| crystal | case | functional | remark | result |
|---|---|---|---|---|
| gas-phase abstraction Pt(CH3)2(cod) + Br → Pt(CH2)(CH3)(cod) + HBr | cod: 1,5-cyclooctadiene | ωB97M-V//ωB97X-D3(BJ) | - | Eckart tunneling coefficient of the highest-lying transition state at 100 °C 1; Eckart tunneling coefficient of the highest-lying transition state at 200 °C 1; Eckart tunneling coefficient of the highest-lying transition state at 300 °C 1; Eckart tunneling coefficient of the highest-lying transition state at 400 °C 1 |
| m-hafnium oxide | substitutional Be impurity at the Hf site, charge -1, spin 1/2, about C1 symmetry, nucleus: Hf with 7 O at 2.02 to 2.25 Å, 4.23 Å from the atom with the most spin | r²SCAN on HSE06 geometries | this charge is never the stable one; the isotropic part lacks core polarization | ¹⁷⁷Hf Fermi contact hyperfine interaction 28.4 MHz; ¹⁷⁷Hf anisotropic hyperfine parameter b (A∥ = a + 2b) 5.21 MHz |